DFT results

The band of the O-H stretch of weakly hydrogen-bonded OH bonded to Hf and Si (one mode per cell) at the reacting site after the step O-HfI3* + NH3 → O-HfI2(NH2)* + HI (earlier: HfI4 binds at O-H and loses I as HI) on α-cristobalite SiO2(101) with 4.9 single silanols per nm² (1.6 nm² cell) was studied in rev-vdW-DF2 (remark: the product may have lower forms), where its average bond length for the stretching mode equals 0.982 angstrom.